Simulation summary

We ran optB88-vdW on the Ir_W defect in WAl5 (space group P6_322, hexagonal) (1 in 8) and found that its density of states within about 0.4 eV of the Fermi level is 0.227 states/eV per atom.
When CdSe (space group P42/mnm) is calculated with vdW-DF-cx, the theoretical band gap is 0.77 eV. When CdSe (wurtzite, P63mc) is measured, the band gap is 1.73 eV (at Γ).
We ran HSE06 on a neutral Na vacancy (5-fold site) in Na3Tl2Br5 (space group C2/m) (30-atom cell) and found that its theoretical widest gap near the Fermi level is 4.243 eV and its theoretical gap between filled and empty levels is 0.000 eV.
We ran r²SCAN on the (010) surface of Mg2CdHgSe4 (space group Cm, monoclinic) (6.4 Å film) and found that its theoretical band gap is 2.16 eV.
We ran GW (G0W0 from r²SCAN) on the Sn_Sc defect (site 2 of 2) in bixbyite Sc2O3 (1 in 16) and found that its theoretical widest gap near the Fermi level is 3.466 eV and its theoretical gap between filled and empty levels is 1.484 eV. As measured, undoped Sc2O3 (Ia-3) has a band gap of 6.0 eV (approximate).
When the (010) surface of Ag2CdGeSe3Te (space group Cm, monoclinic) (12.6 Å film) is calculated with GAM (remark: doubtful: it includes the strain energy of another functional's geometry), the surface energy is 0.23 J/m².
When Pd2NiAu3Sn6 (space group C2/m) is calculated with r²SCAN, the volume is 20.7 Å³ per atom.
When the (100) surface of KNaMoO2F4 (space group P4/nmm, tetragonal) (12.0 Å film) is calculated with HISS (remark: doubtful: the cells may differ in a second way, such as a distortion that only some of them made, so their differences needn't come from the stated change), the theoretical smallest direct gap is 5.355 eV.